Simulation summary

Mg₆ZrO₈ (space group Fm3̄m), Al dopant on a Zr site (AlZr), at the chemical potential limit most favorable to the defect / r²SCAN with HSE06 band edges (remark: further charges may be stable; The perfect crystal gains by a distortion that a defect or a carrier set off in another calculation, so it is probably unstable at 0 K, and these numbers are for the undistorted form; Its formation energy is below zero at every Fermi level, so either the crystal takes up this defect in bulk, or a competing phase that would limit it isn't listed) / energy of formation for net charge 0 with the electron chemical potential at the VBM -0.28 eV